With HSE06 + spin-orbit coupling, we obtain for holes in SiNF (space group Pmn21) a thermopower at 900 K for a doping level of 1e+18 cm⁻³ of 751 μV/K, a thermopower at 900 K for a doping level of 1e+19 cm⁻³ of 553 μV/K, a thermopower at 900 K for a doping level of 1e+20 cm⁻³ of 356 μV/K and a thermopower at 900 K for a doping level of 1e+21 cm⁻³ of 173 μV/K.

With r²SCAN + spin-orbit coupling, we obtain for mobile electrons in Sr5P4 (space group Cmce, #64) (remark: The undoped crystal's own electrons and holes change the coefficient by 10 μV/K or more up to 10¹⁸ per cm³ at 900 K, and the second set's often at heavier doping and lower temperature too. Those values hang on the gap, and on giving electrons and holes the same relaxation time. r2SCAN usually makes a gap too narrow. HSE06 gives these bands a gap of 1.49 eV) a thermopower at 900 K for a doping level of 1e+18 cm⁻³ of -436 μV/K, a thermopower at 900 K for a doping level of 1e+19 cm⁻³ of -578 μV/K, a thermopower at 900 K for a doping level of 1e+20 cm⁻³ of -386 μV/K and a thermopower at 900 K for a doping level of 1e+21 cm⁻³ of -183 μV/K.